Calculated properties

Sr2Ag3GaAl4 [P-4m2]; PET-MAD-S 1.6 (machine-learned potential); elastic stiffness constant C44: 34.20 GPa; Poisson's ratio (Voigt–Reuss–Hill average): 0.301
Ba₄Pd₄LiAg₃Zn₄ [R3m]; PET-OMat-S (machine-learned potential); elastic stiffness constant C44: 11.80 GPa; highest Γ-point phonon frequency of the simulation cell: 331.5 1/cm; energy relative to the composition-weighted average of BaPdAgZn and BaPdLiZn in their R3m forms: -1.726 meV/atom; Poisson's ratio (Voigt–Reuss–Hill average): 0.323; longitudinal sound velocity v_l (polycrystalline): 3.127 km s⁻¹; transverse wave speed c_T in a polycrystalline solid: 1.601 km s⁻¹
Sr₆ZnBi₂ [P6̄2m]; MACE-MPA-0 (machine-learned potential); elastic stiffness constant C44: 16.69 GPa; Poisson's ratio (Voigt–Reuss–Hill average): 0.222; longitudinal sound velocity v_l (polycrystalline): 2.915 km s⁻¹; transverse wave speed c_T in a polycrystalline solid: 1.742 km s⁻¹; Debye characteristic temperature from elastic data: 169.9 K
FrNbF₆ [R3̄]; PET-MAD-S 1.6 (machine-learned potential); elastic stiffness constant C44: 6.78 GPa; Poisson's ratio (Voigt–Reuss–Hill average): 0.288; longitudinal sound velocity v_l (polycrystalline): 2.414 km s⁻¹; transverse wave speed c_T in a polycrystalline solid: 1.317 km s⁻¹; Debye characteristic temperature from elastic data: 163.5 K
KNa₂LaI₆ [R3]; PBEsol; elastic stiffness constant C44: 4.70 GPa; Poisson's ratio (Voigt–Reuss–Hill average): 0.363; longitudinal sound velocity v_l (polycrystalline): 2.106 km s⁻¹; transverse wave speed c_T in a polycrystalline solid: 0.978 km s⁻¹; Debye characteristic temperature from elastic data: 94.22 K
ordered Ta₀.₃₇₅Nb₀.₆₂₅N [P3m1]; PET-OMat-S (machine-learned potential); elastic stiffness constant C44: 194.2 GPa; Poisson's ratio (Voigt–Reuss–Hill average): 0.230
Tl₂PtCl₄Br₂ [I4/mmm]; PET-MAD-S 1.6 (machine-learned potential); elastic stiffness constant C44: 10.68 GPa; Poisson's ratio (Voigt–Reuss–Hill average): 0.300; longitudinal sound velocity v_l (polycrystalline): 2.142 km s⁻¹; transverse wave speed c_T in a polycrystalline solid: 1.144 km s⁻¹; Debye characteristic temperature from elastic data: 125.5 K
Mn₃Fe₂Ge₃ [P6₃/mcm]; MACE-MPA-0 (machine-learned potential); elastic stiffness constant C44: 52.25 GPa; Poisson's ratio (Voigt–Reuss–Hill average): 0.270; longitudinal sound velocity v_l (polycrystalline): 4.814 km s⁻¹; transverse wave speed c_T in a polycrystalline solid: 2.702 km s⁻¹; Debye characteristic temperature from elastic data: 377.1 K